* clean NiSi(010) surface (indexed in Pnma with b as the shortest axis), Ti atom (in Br3Ti; bonded to 3 Br, and to 3 Ni and Si of the surface) of reacted TiBr4 (split into Br3Ti (on Ni and Si) and Br (on Si)), adsorbed at a surface density of 0.89 × 10¹⁴ per cm²: r²SCAN+rVV10 (remark: the thin slab distorts; the surface is metastable, as it has a lower form; other products may be lower) d_min(Ti–Br) 2.42 Å, Ti-Br bond length (max) 2.72 Å, d_min(Ti_ads–Ni_surf) 2.41 Å, maximum Ti–Ni bond distance to the substrate 3.12 Å, r(Ti_ads–Si_surf) 2.45 Å, height h above the top non-H atom of the adsorbate-free slab 1.8 Å